orthorhombic iron distannide (Fmmm) (uniaxial strain ε = +1% along [001]) was studied in DFT-PBE, where its lattice parameter a equals 5.384 angstrom, its cell length b equals 9.251 angstrom, its cell length c equals 9.273 angstrom, its crystallographic density D<sub>x</sub> equals 8.435 g/cm^3, its average nearest-neighbor distance equals 2.763 angstrom and its min. Sn–1NN distance equals 2.797 angstrom.